First-principles data

Within r²SCAN+SOC, HfZrCo in Ima2, orthorhombic is found to have an orbital moments (spins along [0 0.35 1], Co) of 0.040 μB and an orbital moments (spins along [0 1 −0.35], Co) of 0.040 μB. YAuGeTe3 in P2_1/m, monoclinic was studied in r²SCAN+rVV10, where its field gradient Vzz (Au) equals 29.1 ×10²¹ V/m², its field gradient's asymmetry (Au) equals 0.51, its quadrupole coupling size (Au) equals 385 MHz and its highest NQR line (Au) equals 201 MHz. Nb5Mo4Mn in P4/mmm, tetragonal was studied in r²SCAN+SOC, where its magnetic anisotropy constant equals -0.061 MJ/m³ and its magnetic anisotropy energy equals -0.063 meV per magnetic atom. Within r²SCAN+rVV10, C14H26Cl4Hg2N2O4P2S2 in P-1, triclinic is found to have a quadrupole coupling size (Hg) of 272 MHz and a highest NQR line (Hg) of 144 MHz. Within r2SCAN meta-GGA, CuRhF6 in R-3, rhombohedral (at a temperature of 600 K) is found to have a lattice thermal conductivity (a) of 4.4 W/(m K), a lattice thermal conductivity (b) of 4.4 W/(m K) and a lattice thermal conductivity (c) of 6.5 W/(m K). Within r2SCAN meta-GGA, SrIrAl4Si2 in P4/mmm, tetragonal is found to have a quadrupole coupling size (Ir) of 149 MHz and a highest NQR line (Ir) of 74.6 MHz. Within r²SCAN+SOC, ZrMnAs in P-62m, hexagonal is found to have an orbital moments (spins along a, Mn) of 0.022 μB and an orbital moments (spins along c, Mn) of 0.026 μB. The 197Au Mössbauer spectrum of Ca2Cu3AuAs4 in P-4m2 was studied in r2SCAN meta-GGA, where its quadrupole splitting (Au) equals -0.30 mm/s, its field gradient Vzz (Au) equals -2.81 ×10²¹ V/m² and its field gradient's asymmetry (Au) equals 0.00. Within r2SCAN meta-GGA, Er2Co7B3 in P6/mmm, hexagonal is found to have a spin polarisation at Fermi level percent without 4f moments of -42. Within r²SCAN with HSE06 band edges, N on O's site in LiNbO3-type ZnTiO3 in R3c (in the growth that favours it most) is found to have a formation energy with Fermi level at valence band top (charge +2) of -0.24 eV. Within r²SCAN+SOC, Fe2Pd6Ga in C2/m, monoclinic is found to have an orbital moments (spins along b, Fe) of 0.052 μB and an orbital moments (spins along [−0.53 0 1], Fe) of 0.055 μB. Within r2SCAN meta-GGA, V14CrIr in Cmmm, orthorhombic is found to have a quadrupole coupling size (Ir) of 61.7 MHz and a highest NQR line (Ir) of 34.7 MHz. Within r2SCAN meta-GGA, PtSn5 in I4/mcm is found to have a field gradient Vzz (Pt) of 7.04 ×10²¹ V/m² and a field gradient's asymmetry (Pt) of 0.00. Within r²SCAN+U, Li4CuOsO6 in C2, monoclinic is found to have a field gradient Vzz (Os) of -14.9 ×10²¹ V/m² and a field gradient's asymmetry (Os) of 0.11. Within GW (G0W0 from r²SCAN), K2NaMoF6 in Fm-3m, cubic is found to have a distance between the two spins' valence tops of 4.72 eV. The 197Au Mössbauer spectrum of La6PdAu2N in P21/c was studied in r2SCAN meta-GGA, where its quadrupole splitting (Au) equals 1.93 mm/s, its field gradient Vzz (Au) equals 16.4 ×10²¹ V/m² and its field gradient's asymmetry (Au) equals 0.84.